Calculated properties

| Compound | Symmetry | System | Method | Result | experiment |
|---|---|---|---|---|---|
| TiHfMgBaO₆ | F4̄3m, #216 | - | PBEsol | calculated direct band gap 1.519 eV | - |
| α-quartz SiO2 | P3221 | -1% uniaxial strain along [0001] | PBEsol | static relative permittivity 4.7 | unstrained SiO2 (quartz, P3121): static permittivity 4.52 |